First-principles data

DFT-PBE predicts that ZnMg4O5 (space group I4/m, #87) (remark: doubtful) has a hole effective mass (harmonic mean over directions) of 2.520 m₀.
PET-OMAD-S (machine-learned potential) predicts that fcc silver (uniaxially strained by +3.6% along [110], zero transverse strain) has an elastic strain energy of 9.901 meV atom⁻¹ and an applied uniaxial stress (σ > 0 for tension) of 5.112 GPa.